Q: What does PBEsol give for AlFeGe (space group I4mm, #107)?
A: The formation energy from the elements is -0.24 eV/atom.